Simulation summary

- monoclinic hafnia, As atom occupying a Hf lattice site, net magnetization 1 μB (q = -2), 0 μB (q = -3): DD-r2SCAN (remark: one charge is never the lowest (negative U); the same atoms are lower as another defect) configuration-coordinate difference ΔQ between the q = -2 and q = -3 equilibrium geometries 3.70 amu^½ Å, max. atomic displacement, -2/-3 0.24 Å